Calculations on interstitial W in monoclinic HfO2 (space group P21/c) (net spin 0 μB at charge +2 and 1 μB at charge +1) with HSE06 (remark: such energies were too low in their lab check) yield a classical (Franck-Condon) emission energy for radiative electron capture at charge +2 of 0.42 eV and a vertical optical ionization energy, electron to the conduction band, initial charge state +1 of 3.10 eV.
With r2SCAN+rVV10, we obtain for a Cu atom (in CHCuO2; bonded to 2 O and C, and to 2 O of the surface) of the adsorbed product of the step O-Cu(hfac)* + HCOOH → O-Cu(O2CH)* + Hhfac (earlier: Cu(hfac)2 binds at O-H and loses hfac as Hhfac) on α-cristobalite SiO2(101) with 4.9 single silanols per nm² (coverage 0.61 per nm²) (remark: the product may have lower forms) a minimum bond distance r_min(Cu–O) of 1.95 Å, a maximum Cu–O bond length of 2.01 Å, a length of the Cu–C bond of 2.30 Å, a shortest Cu–O bond length to the surface of 1.85 Å, a maximum bond length r_max(Cu–O_surf) of 2.07 Å and a Δz above the uppermost heavy atom of the adsorbate-free surface of 0.6 Å.